Calculated properties

| formula | symmetry | system | method | remark | result |
|---|---|---|---|---|---|
| Na$_2$MnF$_6$ | C2/m | on the lattice of Ag2MnF6 | HSE06 hybrid DFT | - | highest spin magnetic moment among all atomic sites 2.691 Bohr magnetons |
| Pb7Se3Te4 | R-3m | +1.6% uniaxial strain along [0001] | PBE0 | - | calculated E$_{gap}$ 1.50 eV |
| HgPbSe2 | P-4m2 | - | r2SCAN+rVV10 | - | calculated E$_{gap}$ 0.33 eV |
| VFeCoPt | Pmmm | - | r2SCAN meta-GGA | doubtful | formation energy from the elements -0.33 eV/atom |
| K$_2$HgSiSSe$_3$ | Cm | - | DFT (PBEsol) | - | effective mass of electrons 0.20 m₀ |
| Mg$_3$S$_2$Te | P6$_3$mc | - | HSE06 hybrid DFT | - | cell length a 4.200 Å; length of lattice vector c 20.35 Å; mass per unit volume 2.827 g/cm^3; ⟨d$_{NN}$⟩ 2.499 Å |
| KOsAlH$_6$ | P312 | - | MS2 | doubtful | hole effective mass (harmonic mean over directions) 6.973 m₀ |
| MgCdZnS3 | P63mc | - | HSE12 | - | calculated smallest direct gap 3.228 eV; hole effective mass (harmonic mean over directions) 0.678 m₀ |
| Co$_2$Pt$_3$Pd$_2$ | C2/m | spins ferromagnetic | r2SCAN meta-GGA | - | volume 14.2 Å³/atom |
| NbWGe | P4/nmm | - | revTPSS | - | formation energy from the elements -0.23 eV/atom |
| Y$_4$SiGeSe$_2$ | Cmmm | on the lattice of Y4SiGeTe2 | r2SCAN meta-GGA | - | ⟨d$_{NN}$⟩ 2.998 Å; average nearest-neighbor distance at the 6-coordinate Se site 3.013 Å |
| CrB-type MnB | - | -0.8% biaxial strain in the (010) plane | vdW-DF2 | - | density of states within about 0.2 eV of the Fermi energy 0.781 states/eV per atom; average electron speed at the Fermi level 2.320 10⁵ m/s; spin polarization near the Fermi level 30.98 %; highest spin magnetic moment among all atomic sites 1.515 Bohr magnetons |